First-principles data

Co₃V [Pm3̄m], point defect Mo_V, 1 of 8 replaced
functional: optB88-vdW
electronic density of states near the Fermi level (within about 0.4 eV): 0.975 states/eV per atom

Zr2Ag [I4/mmm], Pb substituting for Ag, 1 in 9
functional: GGA-PBEsol
electronic density of states near the Fermi level (within about 0.4 eV): 0.865 states/eV per atom

GeSi4C2 [Cm], Al substituting for Si (site 5 of 8), 1 in 24
functional: HSE
electronic density of states near the Fermi level (within about 0.4 eV): 0.146 states/eV per atom

CdHg2STe2 [Imm2]
functional: PET-OMat-S (machine-learned potential)
arithmetic mean of the Voigt and Reuss shear moduli: 13.43 GPa
E_VRH: 35.95 GPa
polycrystalline Poisson's ratio ν (Hill average): 0.339
aggregate compressional wave velocity V_P: 2.870 km/s
shear sound speed (polycrystalline): 1.417 km/s
Debye temperature (elastic): 147.4 K